Calculated properties

* amorphous ternary oxide containing indium and gallium in a mole ratio of 1 to 2, Ga atom (bonded to 5 O; 3.41 Å from the defect) at interstitial H (charge -1; as H on metal; nearest metals Ga at 1.7 Å, In at 1.9 Å, In at 2.4 Å, Ga at 2.9 Å and Ga at 3.4 Å): r2SCAN (remark: not checked against measurements; a learned potential made the glass; usually not the lowest form at this charge; without the cell's charged background, about 0.2 eV higher per unit of positive charge; with the core hole its sign may differ) initial-state Ga 1s binding-energy shift (relative to its element's mean in the defect-free film) -0.38 eV, initial-state Ga 1s binding-energy shift (relative to the same atom without the defect) -0.05 eV